Calculated properties

Crystal & Space group & Functional & Electron effective mass [m_0] \\
\hline
tetragonal Au$_{2}$ZnSiS$_{4}$ & I$\bar{4}$2m, No. 121 & BLYP & 0.10 \\